Calculated properties

## MgSiO3 (space group C2/m)
MN12-L results
hole mass (harmonic mean over directions): 2.673 m_e

## Ba3SrHf2SeS7 (space group P1)
PBEsol results
remark: doubtful
hole mass (harmonic mean over directions): 2.074 m_e

## K2TeI4 (space group I4/mmm)
BEEF-vdW results
hole mass (harmonic mean over directions): 3.886 m_e
shear modulus (Hill average): 4.12 GPa
Young's modulus (Hill average): 10.70 GPa
elastic constant C11: 22.78 GPa
elastic constant C12: 5.01 GPa

## K2PbGeBr6 (space group R3)
PBEsol+D3 results
hole mass (harmonic mean over directions): 0.341 m_e

## Cd2AgAlTe4 (space group I-42m)
PBEsol+D3(BJ) results
hole mass (harmonic mean over directions): 0.225 m_e

## YScSe2O6F2 (space group Pm)
OFR2 results
remark: doubtful
hole mass (harmonic mean over directions): 2.102 m_e

## Cd2MgHg2ZnS6 (space group Cm)
r2SCAN results
hole mass (harmonic mean over directions): 0.413 m_e
highest zone-centre vibration of the computed cell: 354.4 cm⁻¹
energy of mixing from Cd2Hg3ZnS6 and Cd2Mg3ZnS6 in the Cm structure: 0.609 meV/atom

## Sr3SnO4 (space group Amm2)
r2SCAN results
hole mass (harmonic mean over directions): 0.723 m_e